Computed values

compound & case & functional & remark & perpendicular distance d of the centre of mass from the sheet's central plane [angstrom] & in-plane separation between the molecular center of mass (COM) and the center of the defect [angstrom] & tilt angle θ between the molecular axis and the 2D sheet's normal [°] & Bader charge of the molecule [e] & shortest H(molecule)–S(sheet) distance [angstrom] & shortest H(molecule)–Mo(sheet) distance [angstrom] \\
\hline
one H2 molecule on free-standing monolayer 1H-MoS2 with a vacancy of one Mo and all its six S neighbours & in its physisorption well & r²SCAN+rVV10 & the molecule can also react with the sheet & 3.59 & 1.67 & 81 & -0.01 & 3.26 & 3.85 \\